First-principles data

[the RPA on a reaction (on r2SCAN's orbitals, with some energies from r2SCAN)] rhombohedral scandium titanium oxide Sc3TiO6 (R3, no. 146), reaction: anode_Li (remark: from its rivals): mean discharge potential against lithium with a lower cut-off of 0.05 V from the random-phase approximation (RPA) = 0.88 V
[the RPA on a reaction (on r2SCAN's orbitals, with some energies from r2SCAN)] triclinic copper titanium sulfide CuTi5S10 (P-1, no. 2) (remark: from its rivals): mean discharge potential against lithium with a lower cut-off of 0.05 V from the random-phase approximation (RPA) = 1.25 V